ωB97M-V//PBE0-D3(BJ) predicts that the gas-phase reaction Al(N(CH3)2)2(CH3O) → AlH(N(CH3)2)2 + HCHO (remark: this method missed its lab check on main-group barriers; the saddle lies below the separated products) has an Eyring activation enthalpy at 298 K (single step) of 206.4 kJ mol⁻¹. r2SCAN+rVV10 predicts that the reaction Si-CH3 + HCl → Si-Cl + CH4 of one molecule with one Si-CH3 bond in amorphous porous organosilicate (SiCOH) with a 2:3 molar ratio of methyl groups to silicon (Si27C18O45H54 structural model) (at a typical Si–C linkage of 1.83 Å, target Si bonded to 3 O and 1 C, leaving C to 3 H and 1 Si, with Si–C–X angles of 110°, 110° and 112°) (remark: the glass is a bond-switching model) has a zero-point correction ΔE_ZPE for the intact molecule adjacent to the bond before reaction (vs. isolated molecule and pristine glass) of 0.06 eV, a ZPE correction to the TS energy (relative to the gas-phase molecule and the empty glass) of 0.03 eV and a ZPE correction to the reaction energy (relative to the free gas and the empty glass, by-product removed to the gas phase) of 0.08 eV. DD-PBE0 predicts that an interstitially incorporated O2 molecule in amorphous gallium-zinc oxide (Ga:Zn molar ratio of 1:2) (site beside a cavity, triplet O2 when q = 0, no metal–O bond at either end, n-type limit with E_F at the CBM, vs. O2 gas) (remark: a learned potential made the glass; not checked against measurements, and a related check on crystals missed; without dispersion; one site in one model) has a defect formation energy, q = 0 of 1.09 eV and a defect formation energy, q = -2 of -1.15 eV. PBE0-D3(BJ) gives the gas-phase reaction InH2(OEt) → InH(OEt) + H a d(In-H) to the leaving ligand in the reactant of 1.715 Å, a total Mayer-Wiberg bond order to the leaving ligand of 0.91, a relaxed bond stiffness (inverse compliance) of the bond being cleaved of 193 N/m, a QTAIM charge of the leaving ligand in the reactant of -0.34 e and an electronic dissociation energy to unrelaxed fragments of 295 kJ mol⁻¹.